Calculated properties

| crystal | functional | result |
|---|---|---|
| (10-13) GB in Ru with O occupying interstitial sites 1 and 2 and substituting for Ru at the compressed site | r2SCAN | segregation energy per defect -1.38 eV; grain boundary excess energy -2.18 J m-2; grain boundary expansion 1.24 Å; resistance-area product 1.243 fΩ m² |
| Σ5(210) Mo GB with S_Mo at the compressed site | PET-MAD (a learned potential, grain ang: 10.5) | segregation energy per defect -2.05 eV; grain boundary excess energy 0.47 J m-2; grain boundary expansion 0.873 Å |